Computed values

r2SCAN+rVV10 gives an isolated slab with 6 metal-atom layers built from bulk P21/c Hf0.5Zr0.5O2 in the (010) orientation (Hf and Zr on alternate atomic planes, top and bottom surfaces each with 2 × (2 F in place of one O) per 27 Å² cell) (remark: not checked against measurements) a percent change in the distance between cation planes 1 and 2 with respect to the bulk (counting inward from each surface and averaging the two) of 0.7 %, a percent change in the distance between cation planes 2 and 3 with respect to the bulk (counting inward from each surface and averaging the two) of 0.1 % and a percent change in the distance between cation planes 3 and 4 with respect to the bulk (counting inward from each surface and averaging the two) of 0.1 %.
r2SCAN+rVV10 gives an isolated slab with 4 metal-atom layers built from bulk P21/c HfO2 in the (-111) orientation (bare surfaces) (remark: this method missed its lab check) a percent change in the distance between cation planes 1 and 2 with respect to the bulk (counting inward from each surface and averaging the two) of 0.6 % and a percent change in the distance between cation planes 2 and 3 with respect to the bulk (counting inward from each surface and averaging the two) of 0.2 %.
r2SCAN+rVV10 predicts that a Pca2_1 ZrO2 (111) slab in vacuum (5 cation layers) (c as the polar axis, uptake of 2 H2O per surface plus transfer of 1 H⁺ from the positive to the negative surface, cell area 46 Å²) (remark: not checked against measurements) has a cation layer 1–2 spacing change vs. bulk (layer 1 at the positive polar face) of 0.0 %, a cation layer 2–3 spacing change vs. bulk (layer 1 at the positive polar face) of -0.3 %, a cation layer 3–4 spacing change vs. bulk (layer 1 at the positive polar face) of -0.1 % and a cation layer 4–5 spacing change vs. bulk (layer 1 at the positive polar face) of 0.0 %.